DFT results

At the HSE06 level, stannite copper zinc silicon sulfide (-1.6% biaxial strain in the (110) plane) shows an onset of the high-absorption region (α ≥ 10/μm) of 3.992 eV, a reflectivity at 589 nm of 18.37 %, a real part of the complex refractive index at 589 nm of 2.500, an imaginary part of the refractive index at 589 nm of 0.000, a real part of the complex refractive index at 193 nm of 2.672 and an imaginary part of the refractive index at 193 nm of 1.409. At the PBEsol level, Mg<sub>2</sub>AsN<sub>3</sub> (space group Cmc2<sub>1</sub>, no. 36) (+1.12% shear strain between [100] and [001]) shows an onset of the high-absorption region (α ≥ 10/μm) of 3.952 eV, a reflectivity at 589 nm of 16.68 %, a real part of the complex refractive index at 589 nm of 2.381, an imaginary part of the refractive index at 589 nm of 0.000, a real part of the complex refractive index at 193 nm of 2.194 and an imaginary part of the refractive index at 193 nm of 1.351. At the HSE06 level, Y<sub>6</sub>WO<sub>12</sub> (space group R-3, no. 148) (at 12 GPa) shows an onset of the high-absorption region (α ≥ 10/μm) of 5.079 eV, a reflectivity at 589 nm of 11.96 %, a real part of the complex refractive index at 589 nm of 2.057, an imaginary part of the refractive index at 589 nm of 0.000, a real part of the complex refractive index at 193 nm of 2.075 and an imaginary part of the refractive index at 193 nm of 0.482. According to r2SCAN, Al<sub>3</sub>GaO<sub>4</sub> (space group C2, no. 5) has an onset of the high-absorption region (α ≥ 10/μm) of 2.961 eV, a reflectivity at 589 nm of 13.68 %, a real part of the complex refractive index at 589 nm of 2.174, an imaginary part of the refractive index at 589 nm of 0.000, a real part of the complex refractive index at 193 nm of 1.933 and an imaginary part of the refractive index at 193 nm of 0.672. At the mTASK level, molybdenum diselenide (space group P-6m2, no. 187) (at 0.5 GPa) shows an onset of the high-absorption region (α ≥ 10/μm) of 1.909 eV, a reflectivity at 589 nm of 35.65 %, a real part of the complex refractive index at 589 nm of 3.858, an imaginary part of the refractive index at 589 nm of 0.617, a real part of the complex refractive index at 193 nm of 1.776 and an imaginary part of the refractive index at 193 nm of 2.231. Experimentally, MoSe2 (P63/mmc) at ambient pressure has a refractive index of 4.22. At the r2SCAN level, SrW2Se6 (space group C2/m) shows an onset of the high-absorption region (α ≥ 10/μm) of 0.972 eV, a reflectivity at 589 nm of 30.00 %, a real part of the complex refractive index at 589 nm of 2.828, an imaginary part of the refractive index at 589 nm of 1.228, a real part of the complex refractive index at 193 nm of 1.709 and an imaginary part of the refractive index at 193 nm of 1.553. At the HSE06 level, RaPtCl<sub>6</sub> (space group R-3m, no. 166) (+1.5% biaxial strain in the (0001) plane, other dimensions held) shows an onset of the high-absorption region (α ≥ 10/μm) of 3.633 eV, a reflectivity at 589 nm of 11.84 %, a real part of the complex refractive index at 589 nm of 2.049, an imaginary part of the refractive index at 589 nm of 0.000, a real part of the complex refractive index at 193 nm of 1.624 and an imaginary part of the refractive index at 193 nm of 0.711. At the r2SCAN level, Ag<sub>2</sub>CaSiS<sub>4</sub> (space group Pmn2<sub>1</sub>, no. 31) (+3% biaxial strain in the (001) plane, other dimensions held) shows an onset of the high-absorption region (α ≥ 10/μm) of 3.461 eV, a reflectivity at 589 nm of 18.09 %, a real part of the complex refractive index at 589 nm of 2.480, an imaginary part of the refractive index at 589 nm of 0.000, a real part of the complex refractive index at 193 nm of 2.044 and an imaginary part of the refractive index at 193 nm of 1.319. At the HSE06 level, KCN (space group Cc) (at 1.5 GPa) shows an onset of the high-absorption region (α ≥ 10/μm) of 7.577 eV, a reflectivity at 589 nm of 4.444 %, a real part of the complex refractive index at 589 nm of 1.534, an imaginary part of the refractive index at 589 nm of 0.000, a real part of the complex refractive index at 193 nm of 1.736 and an imaginary part of the refractive index at 193 nm of 0.000. Measurements on KCN (Fm-3m) at ambient pressure find a refractive index of 1.41 (single crystal, at 589 nm, 298 K). At the r2SCAN level, BiVO4 (space group Cmcm) shows an onset of the high-absorption region (α ≥ 10/μm) of 2.939 eV, a reflectivity at 589 nm of 17.82 %, a real part of the complex refractive index at 589 nm of 2.461, an imaginary part of the refractive index at 589 nm of 0.000 and a real part of the complex refractive index at 193 nm of 2.592. As measured, BiVO4 (phase not stated) has a refractive index of 2.45 (at 670 nm, mean index). According to GW (G₀W₀@PBEsol), Mg<sub>2</sub>Ti<sub>2</sub>Ir<sub>2</sub>InAl (space group P-4m2, no. 115) has an onset of the high-absorption region (α ≥ 10/μm) of 1.685 eV, a reflectivity at 589 nm of 56.44 %, a real part of the complex refractive index at 589 nm of 6.137, an imaginary part of the refractive index at 589 nm of 2.326, a real part of the complex refractive index at 193 nm of 1.485 and an imaginary part of the refractive index at 193 nm of 2.418. According to HSE06, aluminum tetraoxycarbide (space group Cmc2<sub>1</sub>, no. 36) (+4.5% shear strain between [010] and [100]) has an onset of the high-absorption region (α ≥ 10/μm) of 6.314 eV, a reflectivity at 589 nm of 7.246 %, a real part of the complex refractive index at 589 nm of 1.737, an imaginary part of the refractive index at 589 nm of 0.000, a real part of the complex refractive index at 193 nm of 2.108 and an imaginary part of the refractive index at 193 nm of 0.166. When unstrained Al4CO4 (orthorhombic) is measured, the refractive index is 2.01 (at 589 nm, greatest principal value).